pristine Ru(0001) compared with an amorphous Si3N4 surface carrying 4.3 NH2 and 4.3 NH groups per nm², initial uptake of bis(ethylcyclopentadienyl)ruthenium after the inhibitor diethyl disulfide (100 Pa; a layer with a one-molecule gap in each cell wherever it stays), precursor partial pressure 10 Pa
functional: transition-state theory on rev-vdW-DF2//r2SCAN+rVV10 (no better than guessing on published processes)
remark: this method missed its lab check on sticking probabilities; first steps on ideal surfaces, not a film's selectivity; one patch of a glass that a learned potential made; the slab has a lower form; this approach missed its lab check on selectivity; uptake on Ru(0001) is rough; uptake on Si3N4 is rough
base-10 logarithm of the uptake rate on Ru(0001) relative to Si3N4 at 150 °C: 24.3
base-10 logarithm of the uptake rate on Ru(0001) relative to Si3N4 at 250 °C: 20.7
base-10 logarithm of the uptake rate on Ru(0001) relative to Si3N4 at 350 °C: 18.0